DFT results

cleavage of the Sc–N bond by H₃PO₄ in water for the Sc(OH)₂(H₂O)-NHSc(OH)₂(H₂O) cluster model of ScN, 3 added explicit waters, c(etchant) = 1 mol/L, via initial addition of the new group to the metal by r2SCAN-D4/SMD//B3LYP-D4 (remark: this method missed its lab check; the change with temperature is unreliable; rough, as its top isn't a saddle; the metal has fewer neighbors than in many solids, so may react far more easily than its film; the metal may hold too few waters; ωB97M-V's barriers on metals are below measured ones; forms with a further bridge, which can be much lower, were left out) -> log10(k_Eyring/s⁻¹) per bond at 80 °C with 1 mol/L etchant 5.1, log10(k_Eyring/s⁻¹) per bond at 160 °C with 1 mol/L etchant 6.8
aqueous cleavage of the Si-O bond of Si(CH2NH2)(OH)2-OSiH3 (a cluster model of a low-k film or a silane's monolayer) by acid hydrolysis with H3O⁺, plus 3 explicit H2O, etchant conc. 1 M, proceeding associatively by r2SCAN-D4/SMD//B3LYP-D4 (remark: this method missed its lab check; the change with temperature is unreliable) -> log10(k_Eyring/s⁻¹) per bond at 80 °C with 1 mol/L etchant 3.1, log10(k_Eyring/s⁻¹) per bond at 160 °C with 1 mol/L etchant 4.7
Si-N bond breaking by H2O (H₂SO₄-assisted, aqueous, Si3N4 cluster model Si(OH)₃-NHSiH₃), 1 M pre-complexed etchant, +3 explicit H2O, associative route by ωB97M-V/C-PCM//B3LYP-D4 (remark: this method missed its lab check; the change with temperature is unreliable; ωB97M-V's Si-N barriers are far below those from measured etch rates) -> log₁₀(k_TST/s⁻¹) per bond (80 °C, [preassociated etchant] = 1 M) 7.9, log₁₀(k_TST/s⁻¹) per bond (160 °C, [preassociated etchant] = 1 M) 6.9
cleavage of the V–O bond by H₃PO₄ in water for the VO(OH)₂-OVO(OH)₂ cluster model of V₂O₅, 3 added explicit waters, c(etchant) = 1 mol/L, via initial addition of the new group to the metal by LC-ωPBE-D3(BJ)/SMD//B3LYP-D4 (remark: this method missed its lab check; the change with temperature is unreliable; the metal has fewer neighbors than in many solids, so may react far more easily than its film; the metal may hold too few waters; ωB97M-V's barriers on metals are below measured ones; forms with a further bridge, which can be much lower, were left out) -> log10(k_Eyring/s⁻¹) per bond at 80 °C with 1 mol/L etchant 4.3, log10(k_Eyring/s⁻¹) per bond at 160 °C with 1 mol/L etchant 3.7
F⁻-induced Si–C bond scission in Si(OH)F₂–CH₃ (low-k SiCOH cluster model) in aqueous solution, plus 3 explicit H2O, etchant conc. 1 M, proceeding associatively by DLPNO-CCSD(T)/CBS//B3LYP-D4 plus ωB97M-V/SMD solvation (remark: this method missed its lab check; the change with temperature is unreliable) -> log10(k_Eyring/s⁻¹) per bond at 80 °C with 1 mol/L etchant -12.8
splitting of the germanium model compound GeH₂(GeH₃)-GeH₃ at the Ge-Ge bond by the NH₂O⁻ anion in water, 3 more waters included explicitly, 1 mol dm⁻³ etchant, proceeds directly with no adduct by r2SCAN-D4/SMD//B3LYP-D4 (remark: this method missed its lab check; the change with temperature is unreliable; ωB97M-V's barriers for Ge and SiGe are far above those from measured etch rates) -> log10(k_Eyring/s⁻¹) per bond at 80 °C with 1 mol/L etchant -4.9
aqueous HF + H₃O⁺ etch step on an oxidized Nb nitride surface (cluster NbO(OH)₂-NHNbO(OH)₂, Nb-N bond broken), 3 additional explicit water molecules, 1 M preassociated etchant, incoming ligand binds to the metal first by ωB97M-V/C-PCM//B3LYP-D4 (remark: this method missed its lab check; the change with temperature is unreliable; the metal has fewer neighbors than in many solids, so may react far more easily than its film; the metal may hold too few waters; ωB97M-V's barriers on metals are below measured ones; forms with a further bridge, which can be much lower, were left out) -> log₁₀(k_TST/s⁻¹) per bond (80 °C, [preassociated etchant] = 1 M) 5.0
Si etch reaction in which OH⁻(aq) accompanied by N(CH₃)₄⁺(aq) cleaves the Si-Si bond of the model cluster Si(SiH₃)(OH)₂-SiH₃, 1 M pre-complexed etchant, +3 explicit H2O, associative route by PBE0-D3(BJ)/SMD//B3LYP-D4 (remark: this method missed its lab check; the change with temperature is unreliable) -> log₁₀(k_TST/s⁻¹) per bond (80 °C, [preassociated etchant] = 1 M) 3.7
the aqueous cleavage of the Si-Cl bond of Si(OSiH3)(OH)2-Cl (a cluster model of SiO2 with leftover Cl) by OH⁻, 3 further explicit waters, etchant at 1 mol/L, direct path with no adduct by PBE0-D3(BJ)/SMD//B3LYP-D4 (remark: this method missed its lab check; the change with temperature is unreliable) -> log10(k_Eyring/s⁻¹) per bond at 80 °C with 1 mol/L etchant 4.9
splitting of the germanium–hydrogen bond of Ge(SiH₃)₃–H (a cluster mimicking SiGe) by the OH⁻ anion in water, 3 more waters included explicitly, 1 mol dm⁻³ etchant, proceeds directly with no adduct by LC-ωPBE-D3(BJ)/SMD//B3LYP-D4 (remark: this method missed its lab check; the change with temperature is unreliable; ωB97M-V's barriers for Ge and SiGe are far above those from measured etch rates) -> log10(k_Eyring/s⁻¹) per bond at 80 °C with 1 mol/L etchant -7.7
the aqueous cleavage of the Si-N bond of Si(NH2)2(OH)-NHSiH3 (a cluster model of silicon nitride) by acetic acid, 3 further explicit waters, etchant at 1 mol/L, associative path by r2SCAN-D4/SMD//B3LYP-D4 (remark: this method missed its lab check; the change with temperature is unreliable; probably overstates the barrier, as another protonated group would leave first; ωB97M-V's Si-N barriers are far below those from measured etch rates) -> log10(k_Eyring/s⁻¹) per bond at 80 °C with 1 mol/L etchant 4.2
the aqueous cleavage of the Si-Si bond of SiHF-Si on an edge of a ten-atom cage cut from silicon and capped with H, as on a (100) face (a cluster model of silicon) by F⁻, 3 further explicit waters, etchant at 1 mol/L, associative path by r2SCAN-D4/SMD//B3LYP-D4 (remark: this method missed its lab check; the change with temperature is unreliable; B3LYP-D4 and ωB97M-V disagree, so the saddle may be misplaced) -> log10(k_Eyring/s⁻¹) per bond at 80 °C with 1 mol/L etchant 3.8
scission of the In-N bond in [In(OH)₃-NH₂]⁻ (a model cluster for InN in alkaline media) by OH⁻ in aqueous solution, 1 M etchant, +3 explicit H2O, hydrolytic cleavage by r2SCAN-D4/SMD//B3LYP-D4 (remark: this method missed its lab check; the change with temperature is unreliable; continuum solvation is poor at so high a charge; the metal has fewer neighbors than in many solids, so may react far more easily than its film; the metal may hold too few waters; ωB97M-V's barriers on metals are below measured ones) -> log10(k_Eyring/s⁻¹) per bond at 80 °C with 1 mol/L etchant 9.4
Si–H oxidation in SiH(GeH₃)₂–H (SiGe model cluster) by HO₂⁻(aq), stepwise oxidative pathway, 1 M etchant, 3 added explicit waters by LC-ωPBE-D3(BJ)/SMD//B3LYP-D4 (remark: this method missed its lab check; the change with temperature is unreliable) -> log10(k_Eyring/s⁻¹) per bond at 80 °C with 1 mol/L etchant -5.3
splitting of the silicon model compound Si(OH)₃-SiH₃ at the Si-Si bond by the OH⁻ anion in water, 1 further explicit water, etchant at 1 mol/L, associative path by r2SCAN-D4/SMD//B3LYP-D4 (remark: this method missed its lab check; the change with temperature is unreliable; with so few waters the separated reactants lie too high, so the etchant seems too reactive) -> log10(k_Eyring/s⁻¹) per bond at 80 °C with 1 mol/L etchant 5.6
SiF₃-NHSiH₃ + HF reaction in water (Si–N bond breaking, silicon nitride cluster model), plus 3 explicit H2O, etchant conc. 1 M, proceeding associatively by ωB97M-V/C-PCM//B3LYP-D4 (remark: this method missed its lab check; the change with temperature is unreliable; ωB97M-V's Si-N barriers are far below those from measured etch rates) -> log10(k_Eyring/s⁻¹) per bond at 80 °C with 1 mol/L etchant 4.9
aqueous cleavage of the Si-O bond of Si(OH)3-OAl(OH)3⁻ (a cluster model of a silicate of Al) by acid hydrolysis with H3O⁺, plus 3 explicit H2O, etchant conc. 1 M, proceeding associatively by ωB97M-V/C-PCM//B3LYP-D4 (remark: this method missed its lab check; the change with temperature is unreliable; the metal has fewer neighbors than in many solids, so may react far more easily than its film; the metal may hold too few waters; forms with a further bridge, which can be much lower, were left out) -> log10(k_Eyring/s⁻¹) per bond at 80 °C with 1 mol/L etchant -0.5, log10(k_Eyring/s⁻¹) per bond at 160 °C with 1 mol/L etchant 1.8
splitting of the silicon model compound Si(OH)₃-SiH₃ at the Si-Si bond by HF in water, 1 further explicit water, etchant at 1 mol/L, associative path by DLPNO-CCSD(T)/CBS//B3LYP-D4 plus ωB97M-V/SMD solvation (remark: this method missed its lab check; the change with temperature is unreliable) -> log10(k_Eyring/s⁻¹) per bond at 80 °C with 1 mol/L etchant -4.0
aqueous oxidation of the Si-Si bond of SiHF-Si on an edge of a ten-atom cage cut from silicon and capped with H, as on a (100) face (a cluster model of silicon) by peracetic acid, stepwise oxidative pathway, 1 M etchant, 3 added explicit waters by LC-ωPBE-D3(BJ)/SMD//B3LYP-D4 (remark: this method missed its lab check; the change with temperature is unreliable; a structure keeps a stray imaginary mode) -> log10(k_Eyring/s⁻¹) per bond at 80 °C with 1 mol/L etchant -1.5
wet chemical oxidation of the Si-Ge bond in SiGe (cluster model Si(GeH₃)(OH)₂-GeH₃) by aqueous HOCl, stepwise oxidative pathway, 1 M etchant, 3 added explicit waters by r2SCAN-D4/SMD//B3LYP-D4 (remark: this method missed its lab check; the change with temperature is unreliable; ωB97M-V's barriers for Ge and SiGe are far above those from measured etch rates) -> log10(k_Eyring/s⁻¹) per bond at 80 °C with 1 mol/L etchant 3.3
cleavage of the B–O bond in the borosilicate glass model cluster B(OH)F-OSi(OH)₃ by aqueous HF, plus 3 explicit H2O, etchant conc. 1 M, proceeding associatively by LC-ωPBE-D3(BJ)/SMD//B3LYP-D4 (remark: this method missed its lab check; the change with temperature is unreliable) -> log10(k_Eyring/s⁻¹) per bond at 80 °C with 1 mol/L etchant 4.8
breaking of the Si-O bond in a cluster model of SiO₂, Si(OH)₃-OSi(OH)₃, on reaction with OH⁻ in the aqueous phase, no further explicit waters, etchant at 1 mol/L, associative path by PBE0-D3(BJ)/SMD//B3LYP-D4 (remark: this method missed its lab check; the change with temperature is unreliable; with so few waters the separated reactants lie too high, so the etchant seems too reactive) -> log10(k_Eyring/s⁻¹) per bond at 80 °C with 1 mol/L etchant 6.6
Si–C bond cleavage in the SiC or SiCO cluster model Si(OH)₂F-CH₂SiH₃ by HF₂⁻ in aqueous solution, plus 3 explicit H2O, etchant conc. 1 M, proceeding associatively by LC-ωPBE-D3(BJ)/SMD//B3LYP-D4 (remark: this method missed its lab check; the change with temperature is unreliable) -> log10(k_Eyring/s⁻¹) per bond at 80 °C with 1 mol/L etchant -9.8
the aqueous cleavage of the Si-O bond of Si(OH)2F-OSiH3 (a cluster model of SiO2) by OH⁻ with N(CH3)4⁺, 3 further explicit waters, etchant at 1 mol/L, its parts already together, associative path by ωB97M-V/C-PCM//B3LYP-D4 (remark: this method missed its lab check; the change with temperature is unreliable) -> log₁₀(k_TST/s⁻¹) per bond (80 °C, [preassociated etchant] = 1 M) 6.6
cleavage of the Si–O bond by HF in water for the Si(OSiH₃)F₂-OSiH₃ cluster model of SiO₂, plus 6 explicit H2O, etchant conc. 1 M, proceeding associatively by r2SCAN-D4/SMD//B3LYP-D4 (remark: this method missed its lab check; the change with temperature is unreliable) -> log10(k_Eyring/s⁻¹) per bond at 80 °C with 1 mol/L etchant 5.8
breaking of the Si-C bond in a cluster model of SiCN, Si(NH₂)₃-CH₂SiH₃, on reaction with HF₂⁻ in the aqueous phase, plus 3 explicit H2O, etchant conc. 1 M, proceeding associatively by PBE0-D3(BJ)/SMD//B3LYP-D4 (remark: this method missed its lab check; the change with temperature is unreliable; probably overstates the barrier, as another protonated group would leave first) -> log10(k_Eyring/s⁻¹) per bond at 80 °C with 1 mol/L etchant -4.8
Ge-Si bond oxidation by H₂O₂ + NH₃ in water (SiGe, cluster model Ge(SiH₃)(OH)₂-SiH₃), 3 more explicit waters, c(etchant) = 1 mol/L, etchant preassembled, oxidation in multiple steps by LC-ωPBE-D3(BJ)/SMD//B3LYP-D4 (remark: this method missed its lab check; the change with temperature is unreliable; ωB97M-V's barriers for Ge and SiGe are far above those from measured etch rates) -> log₁₀(k_TST/s⁻¹) per bond (80 °C, [preassociated etchant] = 1 M) -4.6
Ge–H bond rupture by F⁻(aq) in the Ge model cluster Ge(GeH₃)(OH)₂–H, plus 3 explicit H2O, etchant conc. 1 M, proceeding associatively by r2SCAN-D4/SMD//B3LYP-D4 (remark: this method missed its lab check; the change with temperature is unreliable; ωB97M-V's barriers for Ge and SiGe are far above those from measured etch rates) -> log10(k_Eyring/s⁻¹) per bond at 80 °C with 1 mol/L etchant -7.0
HF attack on Si(OH)F₂-OH in water with cleavage of the Si-O bond, plus 3 explicit H2O, etchant conc. 1 M, proceeding associatively by r2SCAN-D4/SMD//B3LYP-D4 (remark: this method missed its lab check; the change with temperature is unreliable) -> log10(k_Eyring/s⁻¹) per bond at 80 °C with 1 mol/L etchant 7.6
the aqueous cleavage of the Ge-O bond of Ge(OH)3-OSiH3 (a cluster model of SiGe's oxide) by water, 3 further explicit waters, in pure water, associative path by LC-ωPBE-D3(BJ)/SMD//B3LYP-D4 (remark: this method missed its lab check; the change with temperature is unreliable) -> log10 of the Eyring rate constant per bond (s⁻¹) in pure water at 80 °C 3.2, log10 of the Eyring rate constant per bond (s⁻¹) in pure water at 160 °C 3.1
aqueous-phase reaction of H₃PO₄ with SiH(OH)₂–OSiH₃ (hydrogen silsesquioxane cluster model) that breaks the Si–O bond, plus 3 explicit H2O, etchant conc. 1 M, proceeding associatively by r2SCAN-D4/SMD//B3LYP-D4 (remark: this method missed its lab check; the change with temperature is unreliable) -> log10(k_Eyring/s⁻¹) per bond at 80 °C with 1 mol/L etchant 1.4, log10(k_Eyring/s⁻¹) per bond at 160 °C with 1 mol/L etchant 1.7
Si–Si bond cleavage in the silicon cluster model SiH₃-SiH₃ by NH₃ in water, 3 more waters included explicitly, 1 mol dm⁻³ etchant, proceeds directly with no adduct by DLPNO-CCSD(T)/CBS//B3LYP-D4 plus ωB97M-V/SMD solvation (remark: this method missed its lab check; the change with temperature is unreliable) -> log10(k_Eyring/s⁻¹) per bond at 80 °C with 1 mol/L etchant -11.6